Calculated properties

## VNiGe [P21/m], (001) surface, 13.4 Å film
DFT (LDA) results
DOS near EF (about ±0.2 eV): 0.802 states/eV per atom

## Au2AgZn [P4/mmm], (110) surface, 10.4 Å film
HSE12s results
remark: doubtful: it includes the strain energy of another functional's geometry
surface energy σ: 0.9 J/m^2

## CaV2B6 [Immm]
r2SCAN+rVV10 results
formation energy: -0.6 eV/atom

## cubic La2NiGa6 (111) surface [Fm-3m], 10.2 Å film
PBEsol+DMFT results
maximum long-time d-shell magnetic moment in the paramagnetic phase: 0.043 μ_B
largest instantaneous d-shell moment m_inst: 0.994 μ_B
quasiparticle mass enhancement: 1.053

## YPd4Ga8 [I4/mmm]
DFT-HSE06 results
formation energy: -0.7 eV/atom

## cubic YAuAgAl (110) surface [F-43m], 4.8 Å film
DFT-PBEsol results
vacuum work function: 3.5 eV

## Sr2PbO4-type Cd2SnO4 (010) surface, 9.9 Å film
HISS results
electron affinity χ: 4.2 eV

## rhombohedral W3PN2 [R32]
WC results
remark: doubtful: it includes the strain energy of another functional's geometry
formation energy: -0.1 eV/atom

## tetragonal Li4OBr2 [I4/mmm], Pt substituting for Li (10-fold site), 1 in 36
DFT-HSE06 results
computed largest energy gap near the Fermi level: 2.820 eV
computed occupied-unoccupied gap: 1.809 eV
net μ_spin per cell: 1 μ_B
maximum site-projected spin moment: 0.562 μ_B

## triclinic Pb5ZnS5Te [P1], neutral interstitial H, 24-atom cell, from the pure elements
DFT-r2SCAN results
E_form: 1.1 eV

## orthorhombic CuSiO3 [Pmma], Ag substituting for Cu, 1 in 8
r2SCAN+rVV10 results
remark: not the ground state
net μ_spin per cell: 6 μ_B
maximum site-projected spin moment: 0.724 μ_B

## Cd2ZnSeTe2 [Cmc21]
DFT-PBEsol results
remark: without LO-TO splitting
highest Γ-point phonon frequency: 208 cm⁻¹